formula  case  functional  remark  difference in mean electrostatic potential at the atomic sites (upper layer minus lower) [mV]
AcBbA BcCaB structure of bilayer α-In₂Se₃ with octahedral sides out and tetrahedral sides in  with -2% biaxial strain applied, stacking notation starts at the bottom, capitals mark anions  rev-vdW-DF2 with spin-orbit coupling  not checked against measurements; a layer's own planes slip at some shifts, so it may keep its form only by symmetry  -15.7